Simulation summary

We ran r2SCAN on a neutral Al-site vacancy (site 5 of 9) in Pt4NiCuAl9 (space group No. 1) (45-atom supercell) and found that its avg. 1NN radial relaxation around the defect (+ outward, − inward) is -0.014 angstrom and its maximum atomic displacement in the host lattice is 0.050 angstrom.
We ran r2SCAN on a neutral Pt-site vacancy (site 1 of 3) in MnPt7 (space group No. 139) (32-atom supercell) and found that its avg. 1NN radial relaxation around the defect (+ outward, − inward) is -0.062 angstrom and its maximum atomic displacement in the host lattice is 0.065 angstrom.
When a neutral Bi-site vacancy in CsNa2Bi (space group No. 166) (32-atom supercell) is calculated with r2SCAN, the avg. 1NN radial relaxation around the defect (+ outward, − inward) is 0.012 angstrom and the maximum atomic displacement in the host lattice is 0.347 angstrom.
We ran r2SCAN on neutral Sc on the Pt site in Sc5PtPd2 (space group No. 69) (32-atom supercell) and found that its avg. 1NN radial relaxation around the defect (+ outward, − inward) is 0.195 angstrom and its maximum atomic displacement in the host lattice is 0.208 angstrom.
We ran r2SCAN on a neutral Ti-site vacancy in Ba2TiTaO6 (space group No. 225) (40-atom supercell) and found that its avg. 1NN radial relaxation around the defect (+ outward, − inward) is 0.129 angstrom and its maximum atomic displacement in the host lattice is 0.177 angstrom.
When a neutral Sb-site vacancy in LaYSbO2 (space group No. 107) (25-atom supercell) is calculated with r2SCAN, the avg. 1NN radial relaxation around the defect (+ outward, − inward) is -0.043 angstrom and the maximum atomic displacement in the host lattice is 0.181 angstrom.
We ran HSE06 on a neutral Se-site vacancy (site 4 of 5) in Cd5ZnSe5Te (space group No. 25) (24-atom supercell) and found that its avg. 1NN radial relaxation around the defect (+ outward, − inward) is -0.226 angstrom and its maximum atomic displacement in the host lattice is 0.938 angstrom.
We ran r²SCAN+D3(BJ) on a neutral Cl-site vacancy in Al2Te2ClBr (space group No. 8) (36-atom supercell) and found that its avg. 1NN radial relaxation around the defect (+ outward, − inward) is -0.112 angstrom and its maximum atomic displacement in the host lattice is 0.180 angstrom.